Computed values

formula  space group  case  theory  result
AlIr6Zn5  Immm  uniaxial [100] strain of -2%  DFT (r2SCAN)  calculated band gap 0.00 eV
Fe4Pt  I4/m  spins parallel  DFT-LDA  volume 11.8 Å³ per atom
Co4MoTa5  P4/mmm  -  DFT (PBEsol)  volume 14.3 Å³ per atom
ZnBa3Se4  R-3c  +1.6% strain along [0001], no Poisson relaxation  hybrid DFT (HSE06)  calculated band gap 2.71 eV